Simulation summary

We ran r2SCAN+rVV10, harmonic on monoclinic FLuO in P2₁/c (element: F) and found that its root-mean-square displacement of F along one axis at 298 K by r2SCAN is 0.107 Å.